{"formula": "Mo(HBr)(NH)_ads → Mo(NH)_ads + HBr_ads on Mo2N(001) (β phase, Mo/N surface termination)", "xc": "rev-vdW-DF2", "breaking Mo-Br bond distance at the TS [Å]": 3.36, "abs(ν_imag) at the TS, rigid slab [cm⁻¹]": 23, "q_ads(TS), net Bader charge [e]": -0.46, "ZPE difference between transition state and initial state [eV]": -0.02}
{"formula": "MoO2Br2(a) → MoO2Br(a) + Br(a) on the Mo(110) surface with a preadsorbed bromine density of 3.6 atoms/nm²", "case": "surface cell area 1.12 nm²", "xc": "rev-vdW-DF2", "remark": "the saddle has no imaginary mode on a rigid slab; the layer rearranges into a higher form than its reference, and a lower one may exist", "breaking Mo-Br bond distance at the TS [Å]": 3.86, "q_ads(TS), net Bader charge [e]": -1.87, "ZPE difference between transition state and initial state [eV]": -0.01}
{"formula": "MoBr* dissociation into Mo* and Br* on O-precovered, Si-terminated tetragonal MoSi2(112) (12.1 O/nm²)", "case": "surface cell area 1.24 nm²", "xc": "rev-vdW-DF2", "remark": "the layer has a lower arrangement that the search missed; the surface itself rearranges; the layer rearranges into a higher form than its reference, and a lower one may exist; may include a further rebuilding of the surface", "breaking Mo-Br bond distance at the TS [Å]": 2.63, "abs(ν_imag) at the TS, rigid slab [cm⁻¹]": 33, "q_ads(TS), net Bader charge [e]": 0.44, "ZPE difference between transition state and initial state [eV]": -0.01}